Mo2B3 (Cmcm, #63)
functional: HSE
density of states within about 0.4 eV of the Fermi energy: 0.325 states/eV per atom